Simulation summary

Formula & Symmetry & System & Method & Antisite fraction at 1000 K from an MLIP-based cluster expansion [%] & Chemical ordering energy from a cluster expansion fitted to a machine-learning potential [meV per atom] \\
\hline
BaNi2Si2 & Cmcm & pair: Ni Si & PET-OMATPES, in a cluster expansion on structures that the potential relaxed and DFT didn't & 0.0 & 344 \\